Computed values

At the DFT (PBEsol) level, Mg3YPd4 in P4/mmm (remark: without LO-TO splitting) shows a highest-frequency Γ mode without LO–TO splitting of 305 cm⁻¹.

At the DFT (PBEsol) level, Pd3Cu2Ge in Cmmm (remark: without LO-TO splitting) shows a highest-frequency Γ mode without LO–TO splitting of 227 cm⁻¹.

At the r2SCAN meta-GGA level, ordered Cs0.2Na0.8Cl in Immm, orthorhombic (remark: without LO-TO splitting) shows a highest-frequency Γ mode without LO–TO splitting of 230 cm⁻¹.

At the r2SCAN+D3(BJ) level, SbO2F in Cc, monoclinic (remark: without LO-TO splitting) shows a highest-frequency Γ mode without LO–TO splitting of 896 cm⁻¹.

According to DFT (PBEsol), ordered TiSn0.5Ge0.5O4 in Cmmm, orthorhombic (remark: without LO-TO splitting) has a highest-frequency Γ mode without LO–TO splitting of 779 cm⁻¹.

At the HSE06 hybrid DFT level, MgAuZn2 in I4/mmm, tetragonal (remark: without LO-TO splitting) shows a highest-frequency Γ mode without LO–TO splitting of 261 cm⁻¹.

According to DFT (PBEsol), TiNbAu in P4/nmm (+0.8% uniaxial strain along [100]) (remark: without LO-TO splitting) has a highest-frequency Γ mode without LO–TO splitting of 247 cm⁻¹.

According to r2SCAN meta-GGA, ordered LiIn0.5Ga0.5Se2 in I-42m, tetragonal (remark: without LO-TO splitting) has a highest-frequency Γ mode without LO–TO splitting of 355 cm⁻¹.

According to DFT (PBEsol), MgCN2 in R-3m, rhombohedral (remark: without LO-TO splitting) has a highest-frequency Γ mode without LO–TO splitting of 2146 cm⁻¹.

According to DFT (PBEsol), HfNb2AlC4 in Pmmm, orthorhombic (remark: without LO-TO splitting) has a highest-frequency Γ mode without LO–TO splitting of 696 cm⁻¹.

According to vdW-DF, Ca2AuAs in Fm-3m, cubic (remark: without LO-TO splitting) has a highest-frequency Γ mode without LO–TO splitting of 179 cm⁻¹.

According to HSE06 hybrid DFT, Zr2C in P-3m1 (on the lattice of Nb2C) (remark: without LO-TO splitting) has a highest-frequency Γ mode without LO–TO splitting of 650 cm⁻¹.

At the DFT (PBEsol) level, Ag2CuGaF6 in C2/m, monoclinic (remark: without LO-TO splitting) shows a highest-frequency Γ mode without LO–TO splitting of 580 cm⁻¹.

According to GFN1-xTB (tight binding), ordered In0.5Ga0.5As0.75Sb0.25 in P3m1, trigonal (at 1 GPa) (remark: without LO-TO splitting) has a highest-frequency Γ mode without LO–TO splitting of 255 cm⁻¹.

According to r2SCAN meta-GGA, CaSn2Bi in P4/mmm (remark: without LO-TO splitting) has a highest-frequency Γ mode without LO–TO splitting of 168 cm⁻¹.

According to MACE-MPA-0 (machine-learned potential), BaLa2Ru in R3m, rhombohedral (remark: without LO-TO splitting) has a highest-frequency Γ mode without LO–TO splitting of 124 cm⁻¹.